Simulation summary

Q: What does HSE06 ΔSCF on r2SCAN+rVV10 geometries give for a surface Zr atom (bonded to 7 O, and to F of the adsorbate; 1.4 Å below the adsorbate-free surface's top heavy atom) beside reacted hexafluorobutadiene (split into C4F4 (on O and Zr) and 2 × F (on Zr)) on clean m-ZrO₂(-111) (coverage 0.75 × 10¹⁴ cm⁻²) (remark: its lab check passed, but had no case like this; other products may be lower; less sure for a transition metal in a compound)?
A: The core-level Zr 3d5/2 binding-energy shift (relative to the substrate's own line) is -0.16 eV.

Task: estimate the r2SCAN ΔSCF on r2SCAN+rVV10 geometries result for a Zr atom (in Cl3H2HfO3Zr; bonded to 2 O and 3 Cl) of the adsorbed product of the step Hf-O-H* + ZrCl4 → Hf-O-ZrCl3* + HCl (earlier: HfCl4 binds at O-H and loses Cl as HCl, then H2O replaces the grafted group's Cl with OH, releasing HCl (three times)) on α-cristobalite SiO2(101) with 4.9 single silanols per nm² (coverage 0.61 per nm²) (remark: not checked against measurements; the product may have lower forms; less sure for a transition metal in a compound).
Answer: core-level Zr 3d5/2 binding-energy shift (relative to Zr bonded to 4 Cl in gaseous ZrCl4) -1.15 eV, initial-state part of the Zr 3d5/2 shift (relative to Zr bonded to 4 Cl in gaseous ZrCl4) -0.56 eV and final-state (screening) part of the Zr 3d5/2 shift (relative to Zr bonded to 4 Cl in gaseous ZrCl4) -0.59 eV